DFT results

Q: What does DFT (PBEsol) give for RaCa(CO$_3$)F$_2$ (space group #194)?
A: The ρ$_{calc}$ is 5.46 g/cc.

Q: What does r²SCAN+rVV10 give for Ga$_2$Al$_2$Te$_3$Se (space group #156)?
A: The ρ$_{calc}$ is 4.66 g/cc, the energy relative to competing phases is 27 meV/atom and the energy of cohesion is 3.48 eV per atom.